{"formula": "Rb3W2Cl9", "sg": "P63/mmc", "case": "(0001) surface, ending in Rb over 3 Cl", "xc": "r2SCAN+U+rVV10", "magnetization integrated within the sphere around each topmost W atom [μB]": 1.75}